First-principles data

a-Ga2O3, reaction Ga-O + H2 → Ga-H + H-O of one molecule with one Ga-O bond, for the bond with the lowest-energy transition state found / rev-vdW-DF2 on r²SCAN+rVV10 geometries (remark: barely checked against measurements; a learned potential made the glass; probably about 0.2 eV too low, to judge by coupled cluster on molecules; the search is unsure in glasses with a metal; reducing the cations instead may be far more favourable) / energy barrier relative to the most stable pre-reaction complex at the bond: 0.43 eV
otherwise H-passivated Si(110) surface, reaction SiHCl3(g) → SiCl3* + H* (dissociative adsorption) at two top atoms that face each other across a trough (bare Si and bare Si), 1.25 nm² simulation cell / HSE06-D3(BJ)//r²SCAN+rVV10 (remark: r2SCAN+rVV10 missed its lab check on barriers) / energy barrier measured from the adsorbed state: 0.26 eV / apparent barrier referenced to separated reactants: -0.25 eV / energy barrier of the reverse step: 2.29 eV / energetic span δE, max(E_j − E_i) with state j after state i: 0.26 eV
hydroxylated bixbyite In2O3(111), with 3.4 bridging OH per nm², reaction OH* + NH3 → NH2* + H2O (surface group's replacement), 1.78 nm² cell / RPBE//r²SCAN+rVV10 (remark: not checked against measurements; the barrier may be largely the molecule's release from another site) / energy barrier measured from the adsorbed state: 0.98 eV / apparent barrier referenced to separated reactants: 0.47 eV / reverse barrier from the adsorbed products: 0.56 eV / effective energy barrier including the desorption step (largest climb from any state to any later state): 0.98 eV
SiO2(101) surface in the α-cristobalite phase with a silanol number of 4.9 OH/nm² (single silanols), etch step (*O)SiF(CH3)2 + HF(g) + NH3(g) → *OH + NH3(g) + SiF2(CH3)2(g) (HF breaking the last Si-O back bond, with NH3 as the proton's relay), lateral cell size: 1.63 nm² / RPBE//r²SCAN+rVV10 (remark: r2SCAN+rVV10 missed its lab check on barriers; a barrierless path may exist; a higher saddle may lie on the way; a proton is already shared or passed in the adsorbed state) / activation energy E_a with respect to the adsorbed reactant state: 0.99 eV / overall E_a (max. rise from any state to a later one, incl. desorption): 0.99 eV
(110) ZnF2 with one additional ZnF2 unit, ligand transfer F* + AlCl(CH3)2 → CH3* + AlFCl(CH3), which hands CH3 to the added Zn atom (originally bonded to 5 F), in-plane supercell area: 1.65 nm2 / r²SCAN+rVV10 (remark: this method missed its lab check on barriers; a higher saddle may lie on the way; a surface atom is also pulled from its site) / energy barrier from the adsorbed state: 0.42 eV / energy of the TS referenced to the separated reactants: -2.00 eV / reverse barrier from the adsorbed products: 0.76 eV
β-Si3N4(0001) with respective NH2 and NH surface densities of 6.0 and 6.0 nm⁻², reaction N-H* + SiH3(NEt2) → N-SiH3* + HNEt2 (first ligand exchange), computational cell spanning 1.50 nm^2 / RPBE//r²SCAN+rVV10 (remark: r2SCAN+rVV10 missed its lab check on barriers) / reaction barrier with respect to the adsorbed initial state: 1.54 eV / E(TS) − E(separated reactants): 1.82 eV / reverse barrier from the adsorbed products: 1.64 eV / overall E_a (max. rise from any state to a later state, incl. desorption): 1.82 eV
Ge(100)-(2×1), with one H on each dimer atom, etch step (*Ge)GeF3 → *GeF + GeF2(g) (GeF2 leaving; once the site has reacted with 2 HF), 1.28 nm² cell / HSE06-D3(BJ)//r²SCAN+rVV10 with a ωB97M-V cluster correction (remark: r2SCAN+rVV10 missed its lab check on barriers) / activation barrier: 1.05 eV / overall E_a (max. rise from any state to a later one, incl. desorption): 1.05 eV
amorphous GaF3, ligand transfer F* + Hacac → acac* + HF, which hands acac to a top Ga atom (originally bonded to 5 F), in-plane supercell area: 1.39 nm2 / HSE06-D3(BJ)//r²SCAN+rVV10 (remark: r2SCAN+rVV10 missed its lab check on barriers; a lower path may exist; one site of one small amorphous model) / energy barrier from the adsorbed state: 0.90 eV / energy of the TS referenced to the separated reactants: -0.55 eV / reverse reaction barrier with an intermediate as the initial state: 0.42 eV
amorphous CaMgSi2O6, reaction Ca-O + H2 → Ca-H + H-O of one molecule with one Ca-O bond, at the bond with the lowest transition state found / r²SCAN on r²SCAN+rVV10 geometries (remark: barely checked against measurements; a learned potential made the glass; probably about 0.2 eV too low, to judge by coupled cluster on molecules; the search is unsure in glasses with a metal; the attacked bond doesn't fully break) / energy barrier relative to the most stable pre-reaction complex at the bond: 0.92 eV
otherwise clean Ge(001)-2×1, reaction F* + H* → HF(g) (recombinative desorption) at facing atoms of two dimer rows (Ge-F and Sn-H), 2.56 nm² cell / RPBE//r²SCAN+rVV10 (remark: r2SCAN+rVV10 missed its lab check on barriers) / reaction barrier: 1.24 eV / reverse barrier from the adsorbed products: 0.93 eV
bare monoclinic WO3(001), reaction WF6 → WF5* + F* (dissociative adsorption), 1.08 nm² cell / ωB97M-V//r²SCAN+rVV10 (remark: r2SCAN+rVV10 missed its lab check on barriers) / energy barrier measured from the adsorbed state: 0.52 eV / apparent barrier referenced to separated reactants: -0.12 eV / energy barrier of the reverse step: 0.34 eV / energetic span δE, max(E_j − E_i) with state j after state i: 0.52 eV
clean AlAs(110), reaction Si2H6(g) → SiH3* + SiH3* (dissociative adsorption; SiH3 goes to the Al atom and SiH3 to the As atom) at two bonded surface atoms (bare Al and bare As), 1.36 nm² cell / HSE06-D3(BJ)//r²SCAN+rVV10 (remark: r2SCAN+rVV10 missed its lab check on barriers) / reaction barrier with respect to the adsorbed initial state: 1.35 eV / E(TS) − E(separated reactants): 0.35 eV / E_a (reverse): 1.63 eV / overall barrier height, max(E_j − E_i) over all states i and later states j: 1.35 eV
Pd(111) with 1.0 Cl per nm² on its terrace, etch step *PdCl + *Cl → PdCl2(g) (the Pd is an adatom, and takes Cl from the terrace), 1.05 nm² cell / rev-vdW-DF2//r²SCAN+rVV10 (remark: not checked against measurements; a higher saddle may lie on the way; its electronic state is in doubt) / activation energy E_a: 0.08 eV / reverse barrier from the adsorbed products: 0.37 eV
Si0.5Ge0.5(100)-(2×1), with one Cl on each dimer atom, etch step (*Ge)2SiCl2 + H(g) → (*Ge)SiHCl2 + *Ge• (H• breaking the Si-Ge back bond, from the Si side; once the site has reacted with 1 Cl2), at a site with one Si that starts bonded to Cl at 2.03, Cl at 2.09, Ge at 2.37 and Ge at 2.43 Å, whose 2.43 Å bond breaks, 1.22 nm² cell / RPBE//r²SCAN+rVV10 (remark: r2SCAN+rVV10 missed its lab check on barriers; a lower path may exist; for an etchant aimed at that atom, though a free one may go elsewhere; includes the strain of a crowded layer; one random arrangement of the alloy; semilocal DFT tends to lower or remove radicals' barriers; the saddle may be that of another motion) / activation energy E_a with respect to the adsorbed reactant state: 0.20 eV / ΔE‡ measured from the separated reactants: 0.29 eV / E_a (reverse): 1.82 eV / overall barrier height (largest energy of any state relative to any preceding state): 0.29 eV
clean InP(111)A-(2×2) surface, reaction GaCl3(g) → GaCl2* + Cl* (dissociative adsorption; GaCl2 goes to the P atom and Cl to the In atom) at two bonded surface atoms (bare In and bare P), 1.80 nm² simulation cell / rev-vdW-DF2//r²SCAN+rVV10 (remark: r2SCAN+rVV10 missed its lab check on barriers) / energy barrier measured from the adsorbed state: 0.11 eV / apparent barrier referenced to separated reactants: -1.76 eV
a-Zr2Al2O7, reaction Zr-O + NH3 → Zr-NH2 + H-O of one molecule with one Zr-O bond, at one representative 2.02 Å Zr–O bond, attacked Zr coordinated by 7 O, leaving O by 1 Al and 2 Zr at 106° and 121° to that bond / r²SCAN on r²SCAN+rVV10 geometries (remark: barely checked against measurements; a learned potential made the glass; other bonds change too; probably about 0.2 eV too low, to judge by coupled cluster on molecules; the search is unsure in glasses with a metal; includes the molecule's move from another atom, where it may react more easily; the attacked bond doesn't fully break) / energy barrier relative to the most stable pre-reaction complex at the bond: 0.43 eV
Ta(110) with a terrace F density of 7.3 per nm², etch step *TaO + *F → TaOF(g) (the Ta is an adatom, and takes F from the terrace), in-plane supercell area: 1.23 nm2 / rev-vdW-DF2//r²SCAN+rVV10 (remark: not checked against measurements) / activation energy E_a: 0.43 eV / reverse barrier from the adsorbed products: 0.40 eV / overall activation barrier including product desorption (maximum energy increase from any state to a subsequent one): 4.95 eV
amorphous HfO2 with 6.7 F/nm², ligand transfer F* + B(CH3)3 → CH3* + BF(CH3)2, which hands CH3 to a top Hf atom (originally bonded to 5 F and 1 O), in-plane supercell area: 1.19 nm2 / HSE06-D3(BJ)//r²SCAN+rVV10 (remark: r2SCAN+rVV10 missed its lab check on barriers; a lower path may exist; one patch of a glass that a learned potential made; the surface is metastable, as it has a lower form) / energy barrier from the adsorbed state: 1.07 eV / energy of the TS referenced to the separated reactants: 0.38 eV / reverse barrier from the adsorbed products: 0.17 eV / overall activation barrier including product desorption (maximum energy increase from any state to a subsequent one): 1.34 eV
GaN(0001) with F:Ga(top) = 3:4, ligand transfer F* + SiHCl(CH3)2 → Cl* + SiHF(CH3)2, which hands Cl to a top Ga atom (originally bonded to 3 N and 3 F), in-plane supercell area: 1.40 nm2 / r²SCAN+rVV10 (remark: this method missed its lab check on barriers; a barrierless path may exist; a higher saddle may lie on the way; the polar slab has an unscreened field) / energy barrier from the adsorbed state: 0.43 eV / energy of the TS referenced to the separated reactants: -1.05 eV / reverse barrier from the adsorbed products: 0.89 eV
adsorbate-free InAs(110), etch step *InCl + HCl(g) → *InCl-Cl + H (on 1 As), where Cl is shared with In (HCl splitting its H-Cl bond; once the site has reacted with 1 HCl), lateral cell size: 1.57 nm² / rev-vdW-DF2//r²SCAN+rVV10 (remark: not checked against measurements; a barrierless path may exist; the molecule first splits at other atoms) / activation barrier from an intermediate: 0.60 eV / ΔE‡ measured from the separated reactants: -0.34 eV / activation energy E_a of the reverse reaction from an intermediate: 0.46 eV
otherwise clean Si(001)-2×1, with one C atom in the nearest like top site that isn't bonded to the site, reaction SiH3* → SiH2* + H* (decomposition of an adsorbed fragment; the group's H moves to a surface Si atom that is three or more bonds from its site) at the two atoms of one dimer (Si-SiH3 and Si-H), 2.36 nm² cell / rev-vdW-DF2//r²SCAN+rVV10 (remark: r2SCAN+rVV10 missed its lab check on barriers; a bare dimer is flat rather than buckled in some state; a lower path may exist; a spin crossing wasn't calculated; a structure isn't fully relaxed; its electronic state is in doubt) / reaction barrier: 1.04 eV / energy barrier of the reverse step: 0.30 eV
HfF4(100), ligand transfer F* + SiCl3(CH3) → Cl* + SiFCl2(CH3), which hands Cl to a top Hf atom (originally bonded to 6 F), 1.52 nm² cell / r²SCAN+rVV10 (remark: this method missed its lab check on barriers) / energy barrier from the adsorbed state: 0.86 eV / energy of the TS referenced to the separated reactants: 0.09 eV / reverse barrier from the adsorbed products: 0.95 eV
α-Al2O3(0001) after chlorination, bearing 5.1 terminal Cl and 5.1 bridging OH per nm², reaction O-H* + ZnEt2 → O-ZnEt* + C2H6 (first ligand exchange), 1.37 nm² simulation cell / r²SCAN+rVV10 (remark: this method missed its lab check on barriers; a lower path may exist) / energy barrier measured from the adsorbed state: 0.65 eV / apparent barrier referenced to separated reactants: 0.26 eV / ΔE‡_rev (referenced to an intermediate): 2.39 eV / effective energy barrier including the desorption step (largest climb from any state to any later state): 0.68 eV
TiN(111), with a full layer of NH in the places of the next N, reaction N-H* + ZrCp(NMe2)3 → N-Zr(C5H5)(NMe2)2* + HNMe2 (first ligand exchange), 0.93 nm² cell / RPBE//r²SCAN+rVV10 (remark: r2SCAN+rVV10 missed its lab check on barriers; a lower path may exist; crowded by its periodic images) / energy barrier measured from the adsorbed state: 2.71 eV / apparent barrier referenced to separated reactants: 3.41 eV / reverse barrier from the adsorbed products: 0.24 eV